Formula, Case, Method, Remark, Result
clean tungsten (110) surface, "reaction [C4H10O3Si]H* + HfCp(NMe2)3 → [C4H10O3Si]Hf(C5H5)(NMe2)2* + HNMe2 (HfCp(NMe2)3 = (cyclopentadienyl)tris(dimethylamido)hafnium) at a full inhibitor layer of butyltrihydroxysilane (bound by Si(nBu)(OH)3 → SiC4H11O3* + ½ H2; 5.4 per nm²), less one molecule per cell,, 1.48 nm² of surface per supercell", rev-vdW-DF2//r²SCAN+rVV10, not checked against measurements; an unconfirmed saddle; the reference layer relaxed to a lower form, ETS − E(separated reactants) 0.98 eV; barrier height measured from the adsorbed state 1.65 eV
Ru(0001) surface covered by a quarter monolayer of oxygen on hcp sites in a (2×2) pattern, "reaction HfCl4 → HfCl3* + Cl* at a full inhibitor layer of (dimethylamino)trimethylsilane (bound by SiMe3(NMe2) → SiC3H9* + C2H6N*; 1.1 per nm²), 1.76 nm² of surface per supercell", optB88-vdW//r²SCAN+rVV10, not checked against measurements, "ETS − E(separated reactants) -1.63 eV; barrier height measured from the adsorbed state 0.29 eV; inhibitor-induced shift in transition-state energy (inhibited minus uninhibited surface, each at its best site) 0.27 eV; reaction energy before product desorption, relative to the separated reactants -1.65 eV"
amorphous HfO2 with 6.7 OH per 100 Å² of surface, "reaction O-H* + HfCp(OMe)3 → O-Hf(OMe)3* + CpH (HfCp(OMe)3 = (cyclopentadienyl)trimethoxohafnium) at a full inhibitor layer of aniline (bound by aniline + OH* → C6H6N* + H2O; 4.2 per nm²), less one molecule per cell,, 1.19 nm² of surface per supercell", HSE06-D3(BJ)//r²SCAN+rVV10, not checked against measurements; a higher saddle may lie on the way; one patch of a glass that a learned potential made; the top may be a constrained point on the way into the layer, "ETS − E(separated reactants) -0.09 eV; barrier height measured from the adsorbed state 0.98 eV; inhibitor-induced shift in transition-state energy (inhibited minus uninhibited surface, each at its best site) 1.52 eV"
bare Cu(111), "reaction [C4H9S]* + TiI4 → I* + [C4H9S]TiI3 at a full inhibitor layer of butanethiol (bound by BuSH → C4H9S* + ½ H2; 6.1 per nm²), less one molecule per cell,, 1.48 nm² cell", rev-vdW-DF2//r²SCAN+rVV10, "not checked against measurements; from a constrained structure, not a true saddle; the top may be a constrained point on the way into the layer", ETS − E(separated reactants) 1.21 eV
bare TiN(100), "reaction Mo(cht)(CO)3 → Mo(cht)(CO)2* + CO* (Mo(cht)(CO)3 = tricarbonyl(cycloheptatriene)molybdenum) at a full inhibitor layer of trimethoxy(propyl)silane (bound by Si(nPr)(OMe)3 → SiC5H13O2* + CH3O*; 1.7 per nm²), 1.78 nm² cell", rev-vdW-DF2//r²SCAN+rVV10, not checked against measurements; the top may be a constrained point on the way into the layer, "ETS − E(separated reactants) 0.91 eV; barrier height measured from the adsorbed state 1.53 eV; inhibitor-induced shift in transition-state energy (inhibited minus uninhibited surface, each at its best site) 1.50 eV"
"a-Si2N2O with NH2, OH and NH surface densities of 1.7, 3.4 and 3.4 nm⁻²", "reaction N-H* + Hf(NMe2)4 → N-Hf(NMe2)3* + HNMe2 (Hf(NMe2)4 = tetrakis(dimethylamido)hafnium) at a full inhibitor layer of (dimethylamino)trimethylsilane (bound by SiMe3(NMe2) + H* → SiC3H9* + C2H7N; 2.5 per nm²), 1.18 nm² of surface per supercell", optB88-vdW//r²SCAN+rVV10, not checked against measurements; its edge-sharing tetrahedra may be unusually reactive; one patch of a glass that a learned potential made; the slab has a lower form, "ETS − E(separated reactants) 1.09 eV; barrier height measured from the adsorbed state 2.02 eV; inhibitor-induced shift in transition-state energy (inhibited minus uninhibited surface, each at its best site) 2.30 eV; reaction energy before product desorption, relative to the separated reactants 0.75 eV; overall energy change of reaction from isolated reactants to isolated products 0.81 eV"
bare Rh(111), "reaction [C6H5N]H* + Ru(EtCp)2 → [C6H5N]Ru(EtCp)* + EtCpH (Ru(EtCp)2 = bis(ethylcyclopentadienyl)ruthenium) at a full inhibitor layer of aniline (bound by aniline → C6H6N* + ½ H2; 3.0 per nm²), 0.99 nm² cell", optB88-vdW//r²SCAN+rVV10, not checked against measurements; its electronic state is in doubt; r2SCAN+rVV10's magnetism here may be an artefact, "ETS − E(separated reactants) 1.04 eV; reaction energy before product desorption, relative to the separated reactants 0.87 eV; overall energy change of reaction from isolated reactants to isolated products 1.61 eV"
clean molybdenum (110) surface, "reaction Si(NCO)4 → Si(NCO)3* + NCO* at a full inhibitor layer of butanethiol (bound by BuSH → C4H9S* + ½ H2; 5.9 per nm²), less one molecule per cell,, 1.54 nm² of surface per supercell", rev-vdW-DF2//r²SCAN+rVV10, "not checked against measurements; the inhibitors move aside, over an unknown barrier; the top may be a constrained point on the way into the layer", "ETS − E(separated reactants) 0.93 eV; inhibitor-induced shift in transition-state energy (inhibited minus uninhibited surface, each at its best site) 4.67 eV"
"SiOCH, modeled as methylated amorphous SiO2 with 2.8 Si-CH3 and 1.4 OH per nm²", "reaction O-[C3H9Si]* + SiH(NMe2)3 → O-SiH(NMe2)2* + [C3H9Si]NMe2 (SiH(NMe2)3 = tris(dimethylamino)silane) at a full inhibitor layer of (dimethylamino)trimethylsilane (bound by SiMe3(NMe2) + H* → SiC3H9* + C2H7N; 0.7 per nm²), 1.45 nm² of surface per supercell", optB88-vdW//r²SCAN+rVV10, "not checked against measurements; from a constrained structure, not a true saddle; one patch of a glass that a learned potential made; the slab may have a lower form", ETS − E(separated reactants) 0.97 eV; barrier height measured from the adsorbed state 2.00 eV
bare (110) face of NiAl, "reaction HfCl4 → HfCl3* + Cl* at a full inhibitor layer of butanethiol (bound by BuSH → C4H9S* + ½ H2; 6.5 per nm²), less one molecule per cell,, 0.92 nm² of surface per supercell", r²SCAN+rVV10, not checked against measurements; the reference layer relaxed to a lower form, "ETS − E(separated reactants) 1.00 eV; barrier height measured from the adsorbed state 1.38 eV; inhibitor-induced shift in transition-state energy (inhibited minus uninhibited surface, each at its best site) 2.17 eV; reaction energy before product desorption, relative to the separated reactants -0.34 eV"
"hydroxylated (-111) surface of monoclinic ZrO2, with 4.5 bridging OH groups per nm²", "reaction O-H* + MoCl5 → O-MoCl4* + HCl at a full inhibitor layer of butanal (bound by butanal + H* → C4H9O*; 3.0 per nm²), less one molecule per cell,, 1.33 nm² of surface per supercell", HSE06-D3(BJ)//r²SCAN+rVV10, not checked against measurements, "ETS − E(separated reactants) -1.26 eV; barrier height measured from the adsorbed state 0.59 eV; inhibitor-induced shift in transition-state energy (inhibited minus uninhibited surface, each at its best site) 1.18 eV; reaction energy before product desorption, relative to the separated reactants -2.28 eV; overall energy change of reaction from isolated reactants to isolated products -1.96 eV"
a-Si3N4 slab terminated by NH2 (4.3 nm⁻²) and NH (4.3 nm⁻²), "reaction N-H* + Ru(EtCp)2 → N-Ru(EtCp)* + EtCpH (Ru(EtCp)2 = bis(ethylcyclopentadienyl)ruthenium) at a full inhibitor layer of phenol (bound by phenol → C6H5O* + H*; 1.7 per nm²), 1.16 nm² of surface per supercell", rev-vdW-DF2//r²SCAN+rVV10, not checked against measurements; its edge-sharing tetrahedra may be unusually reactive; one patch of a glass that a learned potential made; the slab has a lower form, "ETS − E(separated reactants) 1.74 eV; barrier height measured from the adsorbed state 2.69 eV; inhibitor-induced shift in transition-state energy (inhibited minus uninhibited surface, each at its best site) 0.11 eV; reaction energy before product desorption, relative to the separated reactants 0.99 eV; overall energy change of reaction from isolated reactants to isolated products 1.84 eV"